Compound; Symmetry; Case; Method; Remark; Result
β-Ga2O3; C2/m, no. 12; (C_O + H_i) complex, on O bonded to 3 Ga at 1.91 Å on average, magnetization 0 μB per cell at charge +1 and 1 μB per cell at charge 0, not the lowest-energy form at charge +1; HISS; "a lower electronic state was found; one charge is never the lowest (negative U); one vibration describes it poorly; such values missed their lab check"; "Huang Rhys factor (charge +1, from the geometry of charge 0) 34; effective phonon energy (charge +1, along the +1/0 configuration coordinate) 83 meV; effective phonon energy (charge 0, along the +1/0 configuration coordinate) 61 meV"
lone strontium adatom on suspended monolayer 1H-MoSe2 with a molybdenum monovacancy; -; adsorbed state, relaxed; r2SCAN+rVV10; this method missed its lab check; distance from the sheet's mid-plane 3.49 Å
gaseous Cr(CO)5; -; name: pentacarbonylchromium; binary-encounter-Bethe (BEB) theory on G0W0 levels//ωB97X-D3(BJ); not checked against measurements; "peak total electron-impact ionization cross section 19.3 Å²; electron energy at the peak of the ionization cross section 94 eV"
Al-N bond breaking by HF2⁻(aq) in AlN modeled as an Al(NH2)2(NH3)-NHAl(NH2)2(NH3) cluster; -; 3 additional explicit waters, etchant concentration 1 mol/L, via initial coordination of the entering group to the metal; ωB97M-V/SMD//B3LYP-D4; "this method missed its lab check; the metal has fewer neighbors than in many solids, so may react far more easily than its film; the metal may hold too few waters; ωB97M-V's barriers on metals are below measured ones; forms with a further bridge, which can be much lower, were left out"; "Gibbs energy barrier at 25 °C (largest rise from the reactants or any minimum reached first) 43.7 kJ/mol; log10 of the Eyring rate per bond in s⁻¹ (25 °C, 1 mol/L of etchant) 5.1"
otherwise unpassivated GaAs(110) surface; -; reaction CH3* + H* → CH4(g) (recombinative desorption) at two bonded surface atoms (Ga-CH3 and Sb-H), 1.35 nm² surface cell; r2SCAN+rVV10; -; "C-H distance at the transition state (a bond that the reaction forms) 1.61 Å; Ga-C distance at the transition state (a bond that the reaction breaks) 2.13 Å; Sb-H distance at the transition state (a bond that the reaction breaks) 2.03 Å; lower bound on the transition state's imaginary frequency 1075 cm-1"
a-InGaZnO (In:Ga:Zn = 2:2:1); -; "In atom (with a share of the trapped electrons; neighbours O at 2.07, 2.26, 2.37 and 2.56 Å; nearest metal In at 2.82 Å; 3.34 Å from the defect) at interstitial H (charge -1; as a hydroxyl; nearest metals In at 2.6 Å, Ga at 2.7 Å, In at 2.8 Å, Ga at 2.8 Å and In at 2.8 Å)"; r2SCAN ΔSCF; "not checked against measurements; a learned potential made the glass; metals trap two of the electrons, and in HSE06 such forms are almost never as stable as charge +1; includes a lasting rearrangement of the glass; without the cell's charged background, about 0.2 eV higher per unit of positive charge"; core-level In 3d binding-energy shift (relative to its element's mean in the defect-free film) -0.46 eV
bare Co(0001); -; reaction Ti(NMe2)4 → Ti(NMe2)3* + NMe2* (dissociative adsorption), 0.84 nm² cell; rev-vdW-DF2//r2SCAN+rVV10; "r2SCAN+rVV10 missed its lab check on barriers; crowded by its periodic images"; "activation barrier (from the adsorbed state) 0.47 eV; transition-state energy (relative to the separated reactants) -1.30 eV; reverse barrier 0.38 eV; overall barrier (largest rise from any state to a later one) 0.47 eV"
cubic Y2O3; Ia-3; Hf on Y's site next to N on O's site, charge +1, spin 1/2, on the Y site with 6 O at a mean 2.28 Å, about C1 symmetry, nucleus: O with 4 Y at 2.24 to 2.32 Å, 3.04 Å from the atom with the most spin; PBEsol on HSE06 geometries; -; "isotropic ¹⁷O hyperfine coupling a -1.71 MHz; axial ¹⁷O hyperfine coupling b (A∥ = a + 2b) -3.20 MHz; quadrupole coupling eQVzz/h of ¹⁷O -0.62 MHz; net spin on the atom (in its Voronoi cell) 0.019 electrons"
a-InGaZnO (In:Ga:Zn = 1:1:2); -; "Ga atom (with a share of the trapped electrons; neighbours O at 1.88, 1.91 and 1.92 Å; nearest metal Zn at 2.58 Å; 1.63 Å from the defect) at an O vacancy with one H 2.2 Å away (charge -1; as H on metal; the missing O was bonded to 2 Ga and 1 Zn; the metals nearest to the vacant site are Ga at 1.6 Å, Zn at 1.7 Å, Ga at 2.7 Å, Zn at 3.1 Å and Zn at 3.2 Å)"; r²SCAN; "a learned potential made the glass; metals trap two of the electrons, and in HSE06 such forms are almost never as stable as charge +1; includes a lasting rearrangement of the glass"; gain of s electrons in the atom's sphere (relative to the same atom without the defect) 0.10
the aqueous cleavage of the Ti-N bond of Ti(OH)3-NHTi(OH)3 (a cluster model of the oxidised surface of a nitride of Ti) by HO2⁻ (keeping its O-O bond); -; 3 further explicit waters, etchant at 1 mol/L, a path on which the metal first binds the new group; r2SCAN-D4/SMD//B3LYP-D4; "this method missed its lab check; the change with temperature is unreliable; the metal has fewer neighbors than in many solids, so may react far more easily than its film; the metal may hold too few waters; ωB97M-V's barriers on metals are below measured ones; forms with a further bridge, which can be much lower, were left out"; log10 of the Eyring rate per bond in s⁻¹ (80 °C, 1 mol/L of etchant) 9.9
clean Rh(111); -; ordered monolayer of the amine C6H7N (R-NH2 → RNH2*, R = phenyl), 4.6 molecules/nm², 2 per cell; optB88-vdW on rev-vdW-DF2 geometries; "not checked against measurements; noisy by about 0.05 eV"; work function of the uncoated surface 5.47 eV
reaction Ni(EtCp)2* → Ni(EtCp)* + (EtCp)* on Al/Ni-terminated NiAl(110) precovered with 7.3 CH3 per nm²; -; surface cell area 1.64 nm²; harmonic transition-state theory on r2SCAN+rVV10//rev-vdW-DF2; "the same calculation in rev-vdW-DF2 missed its lab check on clean surfaces' barriers; the barrier may be too high, as the path starts above the reactants' lowest state; a lower path, on which other bonds change too, may exist; may be too fast, as any rise to the separated fragments isn't counted"; "log10 of the forward rate constant in s⁻¹ (200 °C) -15.7; log10 of the forward rate constant in s⁻¹ (300 °C) -10.8; log10 of the forward rate constant in s⁻¹ (400 °C) -7.3; log10 of the reaction probability per collision from the gas (300 °C, if the layer doesn't block it) -22.7"
conversion of Ru(acac)2(CO)2* to co-adsorbed Ru(acac)(CO)2* and acac* on Ru(0001) covered beforehand with 5.0 H per nm²; -; 1.59 nm² cell, acac: acetylacetonate; rev-vdW-DF2; "the search may have missed a lower arrangement of the layer; DFT didn't follow the whole path"; "Ru-O distance in the transition state (breaking bond) 2.09 Å; magnitude of the transition state's imaginary frequency (rigid slab) 125 cm-1; net Bader charge on the adsorbate in the transition state -0.97 e; zero-point correction to the forward barrier -0.04 eV"
α-Al2O3; -; (Zr_Al + H_i) complex, charge -2, spin 1, about C3 symmetry, nucleus: Al with 6 O at 1.81 to 1.99 Å, 3.64 Å from the atom with the most spin, mean of 3 alike; HSE; the isotropic part lacks core polarization; "principal ²⁷Al hyperfine value (smallest in size) 9.74 MHz; principal ²⁷Al hyperfine value (middle in size) 9.89 MHz; principal ²⁷Al hyperfine value (largest in size) 11.5 MHz"
amorphous oxide of In and Zn in the atomic ratio 1:5; -; O atom (neighbours Zn at 1.91 Å (which has 4 O), Zn at 2.00 Å (4 O), Zn at 2.01 Å (4 O), Zn at 2.05 Å (4 O)), pristine structure from quench run 2, 1 eV line broadening, absolute energy scale set by the measured peak of ZnO; r2SCAN with a full core hole; "such values missed their lab check; a learned potential made the glass"; "onset of the O K-edge absorption (where the cross-section reaches 0.25 Mb) 531.85 eV; centroid of the O K-edge absorption (over 528 to 548 eV) 538.84 eV; peak energy of the O K-edge absorption (1st of 3 peaks) 534.7 eV; peak energy of the O K-edge absorption (2nd of 3 peaks) 537.0 eV; peak energy of the O K-edge absorption (3rd of 3 peaks) 544.0 eV"
a-InGaZnO (In:Ga:Zn = 1:3:2); -; "O atom (bonded to 2 Ga and 1 Zn; 3.26 Å from the defect) at interstitial H (charge -1; as H on metal; nearest metals Zn at 1.7 Å, Zn at 1.7 Å, Ga at 2.6 Å, Ga at 3.0 Å and Zn at 3.6 Å)"; r²SCAN; "such values missed their lab check; a learned potential made the glass; usually not the lowest form at this charge"; "quadrupole coupling C_Q of ¹⁷O -3.76 MHz; field-gradient asymmetry η 0.78"